Calculated properties

Crystal	Space group	Method	Result
monoclinic PaCs₄O₄	C2/m	r2SCAN+rVV10	per-atom electron population of the occupied O(2p) states 4.9; DOS-weighted average of E − EF over occupied O 2p states -4.09 eV
tetragonal In₆Ir₄Ba	I4̄2m	DFT-r2SCAN	calculated band-gap energy 0.00 eV
orthorhombic BaSb₂Xe₅F₂₂	Fmmm	r2SCAN shifted to the HSE06 gap	real part of the refractive index for E ∥ a at 589 nm 1.47; index of refraction for b-polarized light (589 nm) 1.69; refractive index for 589 nm light polarised parallel to the c-axis 1.57
LaAlIrO6	P-31c	r2SCAN shifted to the HSE06 gap	zero-frequency electronic refractive index 2.39; ion-clamped dielectric constant 5.69; real part of the complex refractive index at 589 nm 3.02; static electronic birefringence 0.138; 589 nm birefringence 0.506; direct-transition absorption onset at α = 1 × 10⁴ cm⁻¹ 2.07 eV
rhombohedral AuRh₂Y₄	R3̄m	DFT-r2SCAN	lightness (L*) 75; a* value 5; CIELAB b* 10; chroma in the CIE L*a*b* colour space 11
orthorhombic RuMgB	Fddd	DFT-r2SCAN	shear elastic modulus 63.6 GPa; tensile modulus 169 GPa; Poisson's ratio 0.33; density 5.78 g/cm3; bulk modulus 168 GPa; Ranganathan–Ostoja-Starzewski anisotropy index 0.97
monoclinic LiNa₂As₂	C2/m	DFT-r2SCAN	ε′(633 nm) 5.8; imaginary dielectric function ε2(633 nm) 1.6
Cs2Cu2PuO6	C2/m	r2SCAN+U	Fermi-level density of states g(EF) in the presence of SOC 0.05 per eV per atom